DFT results

1. Y$_2$Au$_2$Pb [P4$_2$/mnm, No. 136]: HSEsol (remark: doubtful) DOS within ~0.4 eV of E$_F$ 0.326 states/eV per atom
2. Sr$_3$Au$_9$Ag$_2$ [C2/m, No. 12], neutral Ag-on-Au antisite defect ($\mathrm{Ag_{Au}}$) (8-fold site), 28-atom cell: PBEsol DOS within ~0.4 eV of E$_F$ 0.293 states/eV per atom
3. AgCuAu$_2$Sn$_2$ [C2/m, No. 12], In substituting for Ag ($\mathrm{In_{Ag}}$), 1 in 6: r²SCAN DOS within ~0.4 eV of E$_F$ 0.309 states/eV per atom
4. BaNbAs [P4/nmm, No. 129], neutral Ba interstitial ($\mathrm{Ba_{i}}$), 48-atom cell: HISS DOS within ~0.4 eV of E$_F$ 0.382 states/eV per atom
5. RuCuZn$_2$ [P4/mmm, No. 123], neutral Zn vacancy defect ($\mathrm{Vac_{Zn}}$), 32-atom cell: r²SCAN DOS within ~0.4 eV of E$_F$ 0.431 states/eV per atom
6. YCo$_2$Si$_2$ [I4/mmm, No. 139]: SCAN DOS within ~0.4 eV of E$_F$ 0.500 states/eV per atom
7. TaWV$_2$S$_8$ [P3m1, No. 156], neutral S vacancy defect ($\mathrm{Va_{S}}$) (site 4 of 8), 36-atom cell: r2SCAN+D3(BJ) DOS within ~0.4 eV of E$_F$ 0.318 states/eV per atom, spin polarization near the Fermi level -20.65 %, total spin moment per cell 5.825 Bohr magnetons, highest spin moment of any atom 0.992 Bohr magnetons
8. tetragonal Ag2 Al1 Mn1 S4 [#82]: LDA (remark: doubtful: the average over energy may be far from the value at the Fermi level itself, and can even change the other way) DOS within ~0.4 eV of E$_F$ 0.333 states/eV per atom
9. L12 Fe$_3$Ga: HSE03 DOS within ~0.4 eV of E$_F$ 0.485 states/eV per atom, spin polarization near the Fermi level -48.33 %, highest spin moment of any atom 2.863 Bohr magnetons; vs lab value: Fe3Ga (Fm-3m): ordered moment = 1.5 μB (for Fe, 298 K, site A)
10. HfIrRhNi [Pmmm, No. 47], neutral Rh-on-Ni antisite defect ($\mathrm{Rh_{Ni}}$), 32-atom cell: HSE06 DOS within ~0.4 eV of E$_F$ 0.536 states/eV per atom
11. Nb$_2$W$_3$MoC$_6$ [Pmm2, No. 25], neutral W vacancy defect ($\mathrm{Vac_{W}}$) (site 3 of 3), 48-atom cell: N12 DOS within ~0.4 eV of E$_F$ 0.451 states/eV per atom
12. W$_2$AgCuAl$_8$ [P312, No. 149]: PBEsol DOS within ~0.4 eV of E$_F$ 0.495 states/eV per atom